Computed values

[DFT (r2SCAN)] SrCuTeO6 in P312, neutral Sr interstitial, 27-atom cell, from the pure elements: E_f = -6.65 eV
[optB88-vdW] Pd₄Zn₂SnGe in P4/mmm, neutral Pd vacancy (V_Pd), 32-atom simulation cell, with respect to the elemental phases (remark: doubtful: it includes the strain energy of another functional's geometry): E_f = 0.46 eV
[rev-vdW-DF2] La₂Pd₃AuP₄ in P4̄m2, neutral P-on-Au antisite defect (P_Au), 40-atom simulation cell, with respect to the elemental phases (remark: doubtful: it includes the strain energy of another functional's geometry): E_f = 0.99 eV
[MACE-MPA-0 (machine-learned potential)] La₂Zn₅Sn in P2₁/m, neutral Zn-on-Sn antisite defect (Zn_Sn), 32-atom simulation cell, with respect to the elemental phases: E_f = 1.05 eV
[PET-OMat-S (machine-learned potential)] NiCN2 in Cmcm, neutral C-on-N antisite, 32-atom cell, from the pure elements: E_f = 1.78 eV
[r²SCAN+D4] Mg₂ZnO₃ in Ama2, neutral Mg self-interstitial (Mgᵢ), 24-atom simulation cell, with respect to the elemental phases (remark: doubtful: it includes the strain energy of another functional's geometry): E_f = -1.16 eV
[DFT (r2SCAN)] Pb7S2Se2Te3 in C2/m, neutral Te vacancy (site 2 of 2), 42-atom cell, from the pure elements: E_f = 2.38 eV
[DFT (r2SCAN)] Ir₇In in Fm3̄m, neutral In vacancy (V_In), In-rich limit, 32-atom supercell (remark: doubtful): E_f = 1.29 eV
[PET-OMat-S (machine-learned potential)] Cd₄SnS₅ in I4/mmm, neutral Cd vacancy (V_Cd) (site 2 of 2), 50-atom simulation cell, with respect to the elemental phases: E_f = 0.89 eV
[DFT (r2SCAN)] ZrVCo4 in F-43m, neutral Co-on-V antisite, 24-atom cell, from the pure elements: E_f = -0.15 eV
[hybrid DFT (HSE06)] Sn₃Ge₃Si in P1, neutral Ge-on-Sn antisite defect (Ge_Sn) (site 1 of 6), 42-atom simulation cell, with respect to the elemental phases (remark: doubtful: it includes the strain energy of another functional's geometry): E_f = -0.05 eV
[DFT (r2SCAN)] Hf₂ZrNi₄Si₄ in C2/m, neutral Si vacancy (V_Si) (6-fold site), 33-atom simulation cell, with respect to the elemental phases (remark: doubtful: a label or description may not fit the structure that was computed): E_f = 3.60 eV
[hybrid DFT (HSE06)] In₃Se₄, neutral Se vacancy (V_Se) (6-fold site) in a sheet, In-rich limit, 28-atom supercell (remark: doubtful: it includes the strain energy of another functional's geometry): E_f = 0.89 eV
[DFT-PBEsol] SrPbTeO₆ in P312, neutral H interstitial defect (Hᵢ), 27-atom simulation cell, with respect to the elemental phases: E_f = -0.31 eV
[DFT (r2SCAN)] RaSr₂F₆ in I4/mmm, neutral Ra vacancy (V_Ra), 36-atom simulation cell, with respect to the elemental phases: E_f = 13.99 eV
[LAK] Ge₂Bi₂Te₅ in P1, neutral Te vacancy (V_Te) (site 6 of 10), 36-atom simulation cell, with respect to the elemental phases (remark: doubtful: it includes the strain energy of another functional's geometry): E_f = 0.64 eV
[r²SCAN+SOC] CaLa2Zn3 in P4/mmm, neutral Zn vacancy (next to 8 La), 24-atom cell, from the pure elements (remark: doubtful: it includes the strain energy of another functional's geometry): E_f = 1.01 eV
[MACE-MPA-0+D3(BJ) (machine-learned potential)] In₃GaPAs₃ in P1, neutral In vacancy (V_In) (next to 2 As and 2 P), 32-atom simulation cell, with respect to the elemental phases: E_f = 2.32 eV
[N12] Zr₃Ta₂WC₆ in P1, neutral C self-interstitial (Cᵢ), 36-atom simulation cell, with respect to the elemental phases (remark: doubtful: it includes the strain energy of another functional's geometry): E_f = 4.12 eV
[r²SCAN-L] Mg₁₂PtIn₃ in P4/mmm, neutral Pt self-interstitial (Ptᵢ), 32-atom simulation cell, with respect to the elemental phases (remark: doubtful: it includes the strain energy of another functional's geometry): E_f = -0.74 eV
[rev-vdW-DF2] RaSnF₆ in R3̄, neutral Li interstitial defect (Liᵢ), 24-atom simulation cell, with respect to the elemental phases (remark: doubtful: it includes the strain energy of another functional's geometry): E_f = -1.11 eV
[DFT (LDA)] In₂GaAlAs₄ in P3m1, neutral In vacancy (V_In) (site 2 of 2), 32-atom simulation cell, with respect to the elemental phases (remark: doubtful: it includes the strain energy of another functional's geometry): E_f = 3.05 eV
[PET-OMat-S (machine-learned potential)] IrPt₂Al₃ in I4/mmm, neutral Al vacancy (V_Al) (next to 4 Al, 4 Ir and 4 Pt), 24-atom simulation cell, with respect to the elemental phases: E_f = 1.81 eV
[DFT-PBEsol] Sc₂HfZr₄Ti in P4/mmm, neutral Ti-on-Sc antisite defect (Ti_Sc) (next to 4 Hf and 8 Zr), 32-atom simulation cell, with respect to the elemental phases: E_f = 0.11 eV